compound	space group	method	result
GdIr2Si2	P4/nmm	PBEsol	current weighted mean free path at 300 K 3.7 nm; size of the currents spin polarisation 0.0 %
MnCoSi	P-62m	PBEsol	current weighted mean free path at 300 K 3.5 nm; currents spin polarisation towards the majority 51 %
Al1 Ge1 Mn6	P4/mmm	PBEsol	current weighted mean free path at 300 K 1.8 nm; currents spin polarisation towards the majority 21 %
Co1 Fe7	R-3m	PBEsol	current weighted mean free path at 300 K 10 nm; currents spin polarisation towards the majority 7 %
B2 Gd1 Ir3	P6/mmm	PBEsol	current weighted mean free path at 300 K 4.4 nm; currents spin polarisation towards the majority -6 %
C15 titanium diberyllide	-	PBEsol	current weighted mean free path at 300 K 5.0 nm; currents spin polarisation towards the majority -10 %
Gd1 Pt3	Pm-3m	PBEsol	current weighted mean free path at 300 K 11 nm; size of the currents spin polarisation 0.0 %
Al5 Mn2 Sc1	I4/mmm	PBEsol	current weighted mean free path at 300 K 12 nm; size of the currents spin polarisation 0.0 %
Co1 Cr1 Ge1	P6₃/mmc	PBEsol	current weighted mean free path at 300 K 2.7 nm; size of the currents spin polarisation 0.0 %
Mn1 Ni5	Cmmm	PBEsol	current weighted mean free path at 300 K 22 nm; currents spin polarisation towards the majority 64 %
Ge6 Mn6 Y1	P6/mmm	PBEsol	current weighted mean free path at 300 K 8.7 nm; size of the currents spin polarisation 0.0 %
C1 Cl1 Gd2	R-3m	PBEsol	current weighted mean free path at 300 K 6.4 nm; currents spin polarisation towards the majority 0.0 %
Heusler Co2HfSn	Fm-3m	PBEsol	current weighted mean free path at 300 K 10 nm; currents spin polarisation towards the majority 100 %
MnGaGe	P4/nmm	PBEsol	current weighted mean free path at 300 K 2.1 nm; size of the currents spin polarisation 0.0 %
B1 Co3 Fe1 Y1	P6/mmm	PBEsol	current weighted mean free path at 300 K 2.2 nm; size of the currents spin polarisation 0.0 %
antiperovskite Co₃InN	-	PBEsol	current weighted mean free path at 300 K 6.9 nm; currents spin polarisation towards the majority 20 %